formula & case & theory & remark & result \\
\hline
an O vacancy near the interface of Al2O3 on GaN(0001) & 2.9 Å into the amorphous Al2O3 from interface 2, the N face, (000-1), of GaN against Al2O3, at a site bonded to 3 Al & HISS & one site in one model; a metastable level in HSE06; includes a wider rearrangement of the stack; a lower structure may be missing; the same calculation in HSE06 missed its lab check & Et − Ev (+2/+1), GaN 2.41 eV \\
interstitial H near the interface of pseudomorphic Al0.25Ga0.75N on GaN(0001) & 2.5 Å into the GaN from interface 2, the N face, (000-1), of GaN against Al0.25Ga0.75N, bonded to 1 N at charge +1, bonded to 3 Ga at charge -1 & TASK & one site in one model; a metastable level in HSE06; the same calculation in HSE06 missed its lab check & Et − Ev (0/-1), GaN 1.45 eV \\
nitrogen vacancy near the interface of (1-100)-oriented GaN with SiO2 & distance from interface 2 into GaN = 1.8 Å, 4 bonds to Ga & TASK & one site in one model; one charge is only metastable; the same calculation in HSE06 missed its lab check & Et − Ev (-1/-3), GaN 4.33 eV \\
H_i near the Si3N4/GaN interfaces (polar faces of GaN) & defect bound to 1 N at q = +1 and to 1 Si at q = -1, located in amorphous Si3N4 1.8 Å from interface 2 with N-polar (000-1) GaN & r2SCAN meta-GGA & one site in one model; one charge is only metastable; the H stays a proton, with its electrons on the stack's own atoms; the same calculation in HSE06 missed its lab check & Et − Ev (+1/0), GaN 3.19 eV \\